Simulation summary

Compound & Symmetry & Case & Theory & Remark & Result \\
\hline
(111) SrTiO₃/CaTiO₃ perovskite SL & - & 2 and 2 cation planes in turn, stress-free, space group P1, pseudocubic axes a ≤ b ≤ c, single domain at 0 K and fixed strain & r2SCAN+rVV10 with PBEsol's Born charges and ε∞ & this method missed its lab check; a very soft mode makes the permittivity uncertain normal to the layers; functionals disagree over twofold along one direction; functionals disagree on whether it's polar; the cell is polar, so this may be a frozen ferroelectric's response; omits the quantum motion that keeps real SrTiO3 non-polar & static relative permittivity εr (lowest principal value) 660; middle eigenvalue of ε_static 1090; static dielectric constant εs (largest principal component) 2650 \\
gas-phase EI fragmentation pathway FeI₂(CO)₄ + e⁻ → FeI(CO)₄ + I⁺ + 2e⁻ & - & - & ωB97M-V//ωB97X-D3(BJ) & not checked against measurements; includes a large, rough spin-orbit shift & minimum energy thermochemically required for the reaction at 0 K 12.04 eV \\
AlN(10-10), with one NH2 on each top Al and one H on each top N & - & band of the antisymmetric N-H stretch of weakly hydrogen-bonded NH2 bonded to Al (3 modes per cell) at the reacting site before the step N-H* + Hf(NEtMe)4 → N-Hf(NEtMe)3* + HNEtMe, 0.9 nm² cell & GGA-PBEsol & not checked against measurements & integrated IR absorption intensity per cell, polarised along the surface normal 2.4 km/mol \\
Na-doped wurtzite Zn₀.₆₇Mg₀.₃₃O with 4.17% cation substitution and compensating O vacancies on 2.08% of O sites & - & cell relaxed to zero stress, single Zn₃₀Mg₁₆Na₂O₄₇ SQS, all units switched together via the layered hexagonal phase & r²SCAN & the same calculation in r2SCAN+rVV10 missed its lab check; real films switch at far lower fields & intrinsic coercive field from the maximum slope of the switching path, forward 11.4 MV/cm; intrinsic switching field from the maximum slope of the energy path, backward 11.4 MV/cm \\
ZnInGaO4 & R3m & Er on Zn's site & HSE & a further charge may be stable; this method missed its lab check & max. stable charge state q 1 e; lowest stable charge state 0.00 e \\
amorphous indium gallium zinc oxide with an atomic ratio of In:Ga:Zn = 1:4:1 & - & O atom (bonded to 1 In, 1 Ga and 1 Zn; 2.74 Å from the defect) at an O vacancy (charge +2; the missing O was bonded to 1 In and 2 Ga; nearest metals Ga at 2.6 Å, In at 2.7 Å, Ga at 3.1 Å, Ga at 3.3 Å and Zn at 3.4 Å) & r²SCAN & not checked against measurements; a learned potential made the glass; includes a lasting rearrangement of the glass; without the cell's charged background, about 0.2 eV higher per unit of positive charge; with the core hole its sign may differ & initial-state O 1s core-level shift (CLS) from the mean O binding energy in the defect-free film 0.15 eV; initial-state oxygen 1s core-electron binding energy minus that of the same atom without the defect 0.32 eV \\
dissociation of adsorbed Ta(CH₃O)₄ into adsorbed Ta(CH₃O)₃ and CH₃O on the Si-terminated TaSi₂(101̄2) surface & - & - & optB88-vdW//rev-vdW-DF2 & this method puts whole depositions too far uphill; the surface itself rearranges & reaction energy with each species adsorbed separately -0.10 eV \\
beta-Si3N4 & P63/m & O on N's site, on the N site with 3 Si neighbours at a mean 1.73 Å, net spin 1 μB at charge 0 and 0 μB at charge -1 & HISS & one charge is never the lowest (negative U); this method missed its lab check & (0/−1) acceptor level above the valence band 4.44 eV; (0/−1) acceptor level below the conduction band 2.19 eV \\
W(110) (clean surface) & - & reaction MoO2Cl2 → MoO2Cl* + Cl* at a full inhibitor layer of acetic acid (bound by AcOH → C2H3O2* + ½ H2; 7.4 per nm²), simulation cell cross-section 1.48 nm² & r2SCAN+rVV10 & not checked against measurements; from a constrained structure, not a true saddle; the inhibitors move aside, over an unknown barrier & TS energy relative to separated reactants 0.75 eV \\
adsorbate-free Cu(100) surface & - & ordered monolayer of the thiol C4H10S (R-SH → RS* + ½ H2, R = butyl), molecules packed at 5.26 per nm², 2 to a cell & r2SCAN+rVV10 on rev-vdW-DF2 geometries & not checked against measurements & Φ_bare 4.66 eV \\
H-transfer step from adsorbed C₂H₂ to the Ni(111) surface, C₂H₂* → CHC* + H* & - & - & r2SCAN+rVV10//rev-vdW-DF2 & not checked against measurements & reaction energy with each species adsorbed separately 0.29 eV \\
amorphous indium gallium zinc oxide with an atomic ratio of In:Ga:Zn = 2:1:1 & - & O atom (bonded to 2 In and 1 Zn; to 3 In and 1 Zn without the defect; 2.78 Å from the defect) at an O vacancy holding one H (charge -1; as H on metal; the missing O was bonded to 3 In and 1 Zn; nearest metals Ga at 1.6 Å, In at 1.7 Å, In at 2.4 Å, Zn at 3.0 Å and In at 3.6 Å) & r²SCAN & such values missed their lab check; a learned potential made the glass; metals trap two of the electrons, and in HSE06 such forms are almost never as stable as charge +1 & electric quadrupole coupling constant C_Q of the O-17 nucleus 4.78 MHz; asymmetry parameter η of the electric field gradient tensor 0.34 \\
tetragonal BaTiO3 & P4mm & interstitial N & DD-RSH-CAM & the perfect host is probably unstable at 0 K; a lower state may be missing; a further charge may be stable; this method missed its lab check & max. stable charge state q 3 e; lowest stable charge state -1 e \\
the reaction CH3C* → CH3* + C* on Si-terminated PtSi(011) (axes b < a < c) & - & - & harmonic transition-state theory on optB88-vdW//rev-vdW-DF2 & the same calculation in rev-vdW-DF2 missed its lab check on barriers; the surface itself rearranges & 200 °C forward rate constant, log10(k/s⁻¹) -15.4; 300 °C forward rate constant, log10(k/s⁻¹) -10.3; 400 °C forward rate constant, log10(k/s⁻¹) -6.7 \\
C & P6₃/mmc, #194 & cleavage along the (0001) plane, graphite-like lattice, initial interplanar distance 3.33 Å across the cleavage plane & r2SCAN+rVV10 & - & constrained (uniaxial-strain) modulus M normal to the plane 42 GPa \\
gaseous Mo(EtCp)2H⁻ & - & singlet, anion of: bis(ethylcyclopentadienyl)hydridomolybdenum & ωB97X-D3(BJ) & - & center-to-ligand d_min(Mo–C) 2.220 Å; longest Mo(center)–C(ligand) distance 2.302 Å; molybdenum–hydrogen distance (centre to ligand) 1.718 Å; EtCp-Mo-EtCp angle 155 degrees; EtCp-Mo-H angle 102 degrees \\